Calculated properties

Calculations on a surface Hf atom (bonded to 6 O, and to O of the adsorbate; 3.1 Å below the adsorbate-free surface's top heavy atom) beside reacted BuPO3H2 (split into C4H10O3P (on Hf) and H (on O)) on amorphous HfO2 with 6.7 OH per nm² (coverage 0.42 per nm²) with PBEsol ΔSCF on r²SCAN+rVV10 geometries (remark: its lab check passed, but had no case like this; one small patch, and a learned potential made the glass; its calibration, in a metal, may not carry over; other products may be lower; less sure for a transition metal in a compound) yield an EB(Hf 4f7/2) (adsorbate-free surface E_vac = 0, calibrated to one experimental line) of 20.65 eV.